At the r2SCAN with spin–orbit coupling level, monoclinic Cu2HgGeTeS3 (No. 8) shows a VB spin splitting of 75 meV, a valence-band linear Rashba/Dresselhaus spin-splitting coefficient of 1.8 eV Å, a conduction-band spin splitting of 28 meV and a SOC-induced spin-splitting parameter α (conduction band) of 1.2 eV Å.

According to DFT-r2SCAN, monoclinic Sr3Pt4Si2 (No. 12) has a C_abs/V of a small sphere in water (400–700 nm) of 20 μm²/μm³ and a C_abs/V of a small sphere in water (700–1350 nm) of 6.1 μm²/μm³.

According to DFT-r2SCAN, tetragonal MoPd2Ag (No. 123) has a perceptual lightness L* of 81, a colour parameter a* of 2, a CIELAB b* (+ yellow, − blue) of -2 and a C* (CIELAB color) of 2.

According to DFT-HSE06, orthorhombic Ca2PaH8 (No. 71) has a calculated Eg^dir of 1.08 eV.

According to r2SCAN+rVV10, monoclinic NbTeSe2 (No. 10) has a Vzz at the Te nucleus of -49.0 ×10²¹ V/m² and a tellurium electric field gradient (EFG) asymmetry parameter of 0.49.

According to r2SCAN+U+rVV10, orthorhombic FeBrCl (No. 36) has a m*_DOS,h of 9.7 m_e, an effective density of states in the valence band at 300 K of 7.6e+20 cm⁻³ and an energy offset ΔE to the next same-spin valence band of 0.02 eV.

According to DFT-r2SCAN, cubic Y6In2O (No. 225) has a real part of the dielectric function at 633 nm of -1.5 and an absorptive part ε2 of the complex permittivity for 633 nm light of 17.

According to DFT-r2SCAN, orthorhombic Pt3AgZn4 (No. 47) has a formation enthalpy of -0.5 eV atom⁻¹.